Calculated properties

Compound; System; Theory; Remark; Ea(from adsorbed state, 400 °C) in the Arrhenius rate law [eV]; log10 of the first-order rate constant for reaction of the adsorbed species, in s⁻¹, at 400 °C; log10 of the back-reaction rate constant in s⁻¹ at 400 °C; log10 of the reaction probability at 400 °C
methyl-functionalized amorphous SiO2 (model of SiOCH) with 2.8 Si-CH3/nm² and 1.4 OH/nm²; "reaction O-H* + MoO2Cl2 → O-MoO2Cl* + HCl at a full inhibitor layer of acetylacetone (enol) (bound by Hacac + OH* → C5H7O2* + H2O; 0.7 per nm²), 1.45 nm² cell, gas at 10 Pa"; transition-state theory on rev-vdW-DF2//r²SCAN+rVV10; "not checked against measurements; one patch of a glass that a learned potential made; the slab may have a lower form; with estimated vibrations"; 1.81; -1.2; 5.3; -15.7